Computed values

| formula | symmetry | case | functional | result |
|---|---|---|---|---|
| 4H-Au | P63/mmc | - | PBEsol with spin–orbit coupling | superconducting T$_{c}$ for a Coulomb pseudopotential of 0.10 0.00 K; superconducting T$_{c}$ for a Coulomb pseudopotential of 0.16 0.00 K |
| Ba4InIrO8 | Cmmm | - | r²SCAN | mean phonon frequency ⟨ω⟩ for Ba atoms 104 cm-1; mean phonon frequency ⟨ω⟩ for In atoms 184 cm-1; mean phonon frequency ⟨ω⟩ for Ir atoms 195 cm-1; mean phonon frequency ⟨ω⟩ for O atoms 351 cm-1 |
| AlTa$_{3}$P$_{6}$O$_{24}$ | No. 146 | - | r²SCAN | mean phonon frequency ⟨ω⟩ for Al atoms 401 cm-1; mean phonon frequency ⟨ω⟩ for Ta atoms 192 cm-1; mean phonon frequency ⟨ω⟩ for P atoms 662 cm-1; mean phonon frequency ⟨ω⟩ for O atoms 524 cm-1 |
| alpha-bismuth trioxide | - | - | r²SCAN | wavenumber of the most intense Raman band 319 cm-1; % of total integrated Raman intensity in the dominant peak 24; absolute Raman efficiency of the dominant peak 1100 ×10⁻⁹ per cm per sr; Raman efficiency (total) 4700 ×10⁻⁹ per cm per sr; orientationally averaged clamped-ion permittivity 5.92 |
| Mg$_{3}$In$_{2}$Se$_{6}$ (magnesium indium selenide) | No. 146 | conduction-band electrons | HSE06 with spin–orbit coupling | 600 K Seebeck coefficient when doped to 1e+18 carriers per cubic centimeter -381 μV K⁻¹; 600 K Seebeck coefficient when doped to 1e+19 carriers per cubic centimeter -193 μV K⁻¹; 600 K Seebeck coefficient when doped to 1e+20 carriers per cubic centimeter -63 μV K⁻¹ |
| MgAsS$_{3}$ | No. 12 | p-type conduction | r2SCAN with spin–orbit coupling | 600 K Seebeck coefficient when doped to 1e+18 carriers per cubic centimeter 787 μV K⁻¹; 600 K Seebeck coefficient when doped to 1e+19 carriers per cubic centimeter 589 μV K⁻¹; 600 K Seebeck coefficient when doped to 1e+20 carriers per cubic centimeter 391 μV K⁻¹; 600 K Seebeck coefficient when doped to 1e+21 carriers per cubic centimeter 196 μV K⁻¹ |
| Al$_{4}$CdAs$_{4}$S | No. 160 | temperature: 300 K | r²SCAN | median speed of the phonons responsible for heat conduction along the easiest heat-flow direction 1.9 km/s; median lifetime of phonons carrying heat along the best-conducting direction 32 ps |
| Ag$_{2}$GaAlTe$_{4}$ (silver gallium aluminum telluride) | No. 82 | conduction-band electrons | r2SCAN with spin–orbit coupling | 300 K Seebeck coefficient when doped to 1e+18 carriers per cubic centimeter -230 μV K⁻¹; 300 K Seebeck coefficient when doped to 1e+19 carriers per cubic centimeter -100 μV K⁻¹; 300 K Seebeck coefficient when doped to 1e+20 carriers per cubic centimeter -66 μV K⁻¹ |